Simulation summary

F6HgRb2 in Fm-3m (uniaxial strain ∥ [001]: +1.6%) was studied in r²SCAN, where its ρ equals 5.053 g/cm³, its mean nearest-neighbour (NN) spacing equals 2.298 Å, its min. Hg–1NN distance equals 2.079 Å, its maximum first-shell Hg–neighbour separation r_max equals 2.123 Å and its mean transverse strain ε_trans equals -0.820 %.

Within r²SCAN, BiCuPSr2 in P2_1/m is found to have a ρ of 5.315 g/cm³, a mean nearest-neighbour (NN) spacing of 2.593 Å, a lattice parameter a of 7.490 Å, a lattice constant b of 4.348 Å, a lattice parameter c of 9.672 Å and a lattice parameter β (conventional cell) of 108.2 degrees.